Task: estimate the r²SCAN+DMFT at 600 K, paramagnetic result for the copper manganese iron oxide CuMnFeO4 in P4_122, no. 91 (double counting: following, kelvin: 600).
Answer: PM-state E_gap (DMFT) 2.7 eV, largest long-lived local moment along one axis in paramagnetic DMFT 4.68 Bohr magnetons and largest unscreened (instantaneous) local moment along one axis within DMFT 4.71 Bohr magnetons

Q: What does DFT-r2SCAN give for body-centered cubic Ta?
A: The heat of formation is 0.00 eV/atom.